DFT results

Fr2CmO3 [Cmc21] by DFT-r2SCAN => states at Fermi level with spin-orbit coupling 0.66 per eV per atom
BaCa(HPO4)2 [P21/c] by DFT-r2SCAN => shear modulus 32.0 GPa, Young's modulus 82.3 GPa, Poisson ratio 0.29, density 3.65 g/cm³, hydrostatic bulk modulus 62.6 GPa, universal anisotropy index 0.33
C15H12ClNO2 [C2] by r2SCAN+rVV10 shifted to the HSE06 gap => onset of direct absorption at 1 per μm 4.77 eV, calculated onset above band gap 0.07 eV, onset of direct absorption at 10 per μm 4.89 eV, direct absorption at 589 nm 0.00 per μm, efficiency of an ideal solar cell 0.5 μm thick by direct absorption 0.0 %
MgCu6Ga6 [Immm] by DFT-r2SCAN => electrons per atom (filled shells, Cu 3d) 9.7, band centre from the Fermi level (filled shells, Cu 3d) -3.77 eV, electrons per atom (filled shells, Ga 4s) 1.3, band centre from the Fermi level (filled shells, Ga 4s) -6.60 eV, electrons per atom (filled shells, Ga 4p) 2.5, band centre from the Fermi level (filled shells, Ga 4p) -4.02 eV